Simulation summary

We ran HSE06 ΔSCF on r2SCAN+rVV10 geometries on a Hf atom (in C6H17HfN2O; bonded to 2 N and O, and to 2 O of the surface) of the adsorbed product of the step O-Hf(NEtMe)3* + H2O → O-Hf(NEtMe)2(OH)* + HNEtMe (earlier: Hf(NEtMe)4 binds at O-H and loses NEtMe as HNEtMe) on hydroxylated m-HfO2(-111) with terminal and bridging OH coverages of 2.3 and 2.3 nm⁻² (coverage 0.76 × 10¹⁴ cm⁻²) (remark: its lab check passed, but had no case like this; its calibration, in a metal, may not carry over; the product may have lower forms; less sure for a transition metal in a compound) and found that its Hf 4f7/2 BE (vs. E_vac of the adsorbate-free surface, one-point calibration to experiment) is 20.79 eV.

When Ba-doped polar orthorhombic ZrO2 (Pca2₁) with Ba on 3.12% of cation sites and charge-compensating vacancies on 1.56% of O sites ((111) film, biaxial strain ε = -2%, one quasi-random cation arrangement in a Zr31BaO63 cell) is calculated with PBEsol (remark: not checked against measurements), the orientationally averaged static dielectric constant, clamped cell is 25.5, the κ along the surface normal of the film (static, fixed strain) is 27.0, the average ion-clamped dielectric constant ε_∞ is 5.50, the static k value along the long a-axis at fixed strain is 21.9, the clamped static relative permittivity along b is 26.2 and the static relative permittivity ε_r along the polar c-axis at constant strain is 28.5.

When an Al atom (in C2H6Al; bonded to 2 C, and to O and F of the surface) of reacted AlMe3 (split into C2H6Al (on F and O) and CH3 (on Si)) on amorphous SiO2 surface with F at an areal density of 4.1 atoms/nm² (coverage 0.69 × 10¹⁴ cm⁻²) is calculated with HSE06 ΔSCF on r2SCAN+rVV10 geometries (remark: its lab check passed, but had no case like this; one small patch, and a learned potential made the glass; the surface is metastable, as it has a lower form; its calibration, in a metal, may not carry over; other products may be lower), the Al 2p3/2 BE (vs. E_vac of the adsorbate-free surface, one-point calibration to experiment) is 79.85 eV.

When an H atom (neighbours Zn at 1.77 Å (which has 3 O), In at 1.91 Å (4 O); nearest O at 2.80 and 2.83 Å) at an O vacancy holding one H (charge -1; as H on metal; the missing O was bonded to 1 In and 3 Zn; nearest metals Zn at 1.7 Å, In at 2.0 Å, Zn at 2.3 Å, Zn at 3.1 Å and Zn at 3.2 Å) in amorphous InGaZnO4 of low density (4.75 g/cm³) is calculated with r2SCAN (remark: such values missed their lab check, which had only other elements; a learned potential made the glass; it may ionize in a larger cell; metals trap two of the electrons, and in HSE06 such forms are almost never as stable as charge +1), the ²H QCC (C_Q) is 0.045 MHz and the electric-field-gradient (EFG) asymmetry η is 0.54.

We ran LAK on nitrogen interstitial in an ruthenium(0001)/amorphous HfO2/ruthenium(0001) stack (1.0 Å from the outermost electrode layer at interface 1, areal density 10.5×10¹³ cm⁻²) (remark: one site in one model) and found that its electrons donated by the defect to the electrode (Bader) is -1.15 and its Bader charge of the N atom is -1.25 e.

When the reaction 2/3 Al(CH3)3(g) + MoI4(g) → Mo(s) + 2/3 AlI3(g) + 2 CH3I(g) is calculated with RPBE//rev-vdW-DF2 (remark: this method missed its lab check, putting depositions too far uphill), the E_elec(products) − E_elec(reactants) is -0.59 eV, the ΔG at 200 °C with each gas at 1 bar is -0.98 eV, the ΔG at 300 °C with each gas at 1 bar is -1.06 eV and the ΔG at 400 °C with each gas at 1 bar is -1.14 eV.

When dissociation of adsorbed NH3 into NH2* and H* on Si-terminated t-MoSi2(112) (tetragonal) is calculated with rev-vdW-DF2 (remark: not checked against measurements), the ΔE_rxn (species adsorbed separately) is -0.58 eV.

When the reaction Mo((CH3)3CNH2)((CH3)3CN)N* → Mo((CH3)3CN)N* + (CH3)3CNH2* on Mo/N-terminated β-Mo2N(001) is calculated with rev-vdW-DF2 (remark: this method puts whole depositions too far uphill; the program warned about an electronic state), the ΔE_rxn (species adsorbed separately) is 0.01 eV.

We ran HSE06 on r2SCAN+rVV10 geometries on polar orthorhombic (Pca21) ZrO2 with Si on 6.25% of the cation sites ((111) thin film, in-plane biaxial strain -1%, one Zr30Si2O64 quasirandom supercell, homogeneous ferroelectric switching along the Pbcm path in which O²⁻ penetrates the cation planes) (remark: not checked against measurements) and found that its activation barrier for ferroelectric switching is 179.4 meV per formula unit.

We ran r2SCAN on interstitial C paired with Mn substituting for Cu in cubic Cu (space group Fm-3m, cubic) (108-site cell, d_pair = 3.08 Å, 3 host neighbors in common, CN(C–Cu) = 6) (remark: not checked against measurements) and found that its E_b (positive if bound) is 0.039 eV.

When gaseous ZrCl⁺ (triplet, cation of: zirconium monochloride) is calculated with ωB97X-D3(BJ), the ZPE is 0.029 eV and the harmonic vibrational frequency is 469 cm-1.

We ran PBE0-D3(BJ)/SMD//B3LYP-D4 on the aqueous cleavage of the Ge-O bond of GeH2(GeH3)-OH (a cluster model of germanium) by HCl (3 further explicit waters, etchant at 1 mol/L, its parts already together, associative path) (remark: this method missed its lab check; no saddle was found, so a constrained structure stands in for it; in ωB97M-V/SMD it lies below a neighboring minimum, so is no barrier from that side) and found that its Gibbs energy at 25 °C of the second transition state, where the germanium–oxygen bond breaks, referenced to infinitely separated reactants is -2.4 kJ mol⁻¹.

We ran r2SCAN-D4//ωB97X-D3(BJ) on the gas-phase ion-pair formation e⁻ + GaMe2(NH3) → GaMe2⁻ + NH3⁺ + e⁻ (remark: not checked against measurements) and found that its thermodynamic threshold energy at 0 K is 9.65 eV.

We ran PBE0-D3(BJ)//ωB97X-D3(BJ) on the gas-phase ion-pair formation e⁻ + SbH2F → SbH2⁺ + F⁻ + e⁻ (remark: not checked against measurements) and found that its thermodynamic threshold energy at 0 K is 9.70 eV.

We ran ωB97M-V//r2SCAN+rVV10 on the reaction Hf* + 4 F* + H(Me2amd)(g) → Hf vacancy + HfF3(Me2amd)(g) + HF(g) (Me2amd = N,N'-dimethylacetamidinate) at a top Hf atom (originally bonded to 6 F) on amorphous HfF4 (a-HfF4) (surface unit cell of 1.39 nm²) (remark: r2SCAN+rVV10 missed its lab check on which materials etch; one site of one small amorphous model) and found that its ΔE_overall per atom removed is 3.20 eV.

We ran rev-vdW-DF2 on the surface reaction CH2CH(ads) + O(ads) → CH2C(ads) + OH(ads) on Ir(111) (remark: not checked against measurements) and found that its ΔE_rxn (species adsorbed separately) is -0.20 eV.

When interstitial Zr in diamond cubic Si (charge 0, spin 1, about C3v symmetry, nucleus: Si with 4 Si at 2.31 to 2.49 Å and 1 Zr at 2.48 Å, 2.48 Å from the atom with the most spin) is calculated with HSE06 (remark: the ground state is unsure; not fully relaxed), the atomic spin population (Voronoi partitioning) is 0.038 electrons, the s-orbital spin population in the atom's PAW sphere is -0.002 electrons, the integrated p spin density inside the atomic PAW sphere is -0.004 electrons and the integrated d spin density inside the atomic PAW sphere is 0.007 electrons.

We ran r2SCAN+rVV10 on a freestanding Hf0.5Zr0.5O2 membrane with (011) faces and 8 cation layers, derived from the polar oIII polymorph (Pca2_1) (polar axis c, Hf and Zr in alternate planes, with 1 × (O²⁻ added on the positive face and O²⁻ taken off on the negative face) per 37 Å² cell) (remark: not checked against measurements; it may have no barrier to the lower form; only metastable) and found that its cation layer 1 effective coordination number (layers numbered from the +P face) is 4.4, its cation layer 2 effective coordination number (layers numbered from the +P face) is 6.0, its cation layer 3 effective coordination number (layers numbered from the +P face) is 7.1, its cation layer 4 effective coordination number (layers numbered from the +P face) is 7.1, its cation layer 5 effective coordination number (layers numbered from the +P face) is 7.0 and its cation layer 6 effective coordination number (layers numbered from the +P face) is 6.3.

When P-4m2 Si3Ge doped with 1.5×10²¹ cm⁻³ B (12.5% of the Ge sites) (ordered alloy, neutral dopants in a periodic supercell, undoped r2SCAN lattice parameters, without SOC) is calculated with LAK on r2SCAN geometries (remark: not checked against measurements), the ΔE_C on doping, lowest sublevel of the split edge is 0.131 eV, the unfolded spectral weight of the lowest component of the split conduction band minimum is 83 %, the energy of the second-lowest split conduction-band-edge level in the doped crystal relative to the undoped edge is 0.423 eV and the spectral weight of the second-lowest sublevel of the split CBM is 15 %.

When the reaction Ru(dmbd)(CO)3 → Ru(CO)3* + dmbd* (Ru(dmbd)(CO)3 = tricarbonyl(2,3-dimethylbutadiene)ruthenium) at a full inhibitor layer of butanethiol (bound by BuSH → C4H9S* + ½ H2; 5.6 per nm²), less one molecule per cell, on bare TiN(100) (1.78 nm² cell, gas at 10 Pa) is calculated with transition-state theory on optB88-vdW//r2SCAN+rVV10 (remark: not checked against measurements; from a constrained structure, not a true saddle; its electronic state is in doubt; the final products' energy is unknown; the inhibitors move aside, over an unknown barrier; the reference layer relaxed to a lower form; with estimated vibrations), the base-10 logarithm of the per-site net rate in s⁻¹ at 150 °C, assuming no competing reactions is -54.0, the base-10 logarithm of the per-site net rate in s⁻¹ at 250 °C, assuming no competing reactions is -44.4 and the base-10 logarithm of the per-site net rate in s⁻¹ at 350 °C, assuming no competing reactions is -37.8.

When the gas-phase reaction ZrCl3(O2CH) → ZrHCl3 + CO2 is calculated with CCSD(T)//PBE0-D3(BJ) (remark: not checked against measurements; the saddle lies below the separated products), the enthalpy of activation at 298 K (one step) is 177.4 kJ mol⁻¹.

When a C atom (bonded to H, 2 C and Zr; one of 5 alike) of intact adsorbed ZrCp(NMe2)3 on clean (0001) surface of ruthenium (coverage 0.99 × 10¹⁴ cm⁻²) is calculated with r2SCAN on r2SCAN+rVV10 geometries (remark: the hole is probably overscreened in this small cell; a charge-transfer final state, so the main line may lie higher), the net Bader charge of the core-ionized carbon atom, core-hole charge included is -1.28 e and the number of electrons gained by the adsorbate on core-hole formation from Bader analysis, which overestimates the charge transfer is 0.81.

When the gas-phase dissociative ionization e⁻ + InMeCl → InCl + CH3⁺ + 2 e⁻ is calculated with PBE0-D3(BJ)//ωB97X-D3(BJ) (remark: not checked against measurements), the thermodynamic threshold energy at 0 K is 10.61 eV.

We ran PBE0-D3(BJ)/SMD//B3LYP-D4 on the Si-Ge oxidation reaction of SiH(GeH3)F-GeH3 (a molecular model of SiGe) with aqueous peroxyacetic acid (1 M etchant, +3 explicit H2O, multi-step oxidation) (remark: this method missed its lab check; in ωB97M-V/SMD it lies below a neighboring minimum, so is no barrier from that side) and found that its Gibbs energy of activation for TS1 measured from the separated reactants (Si-O formation and H transfer, 25 °C) is 37.2 kJ mol⁻¹.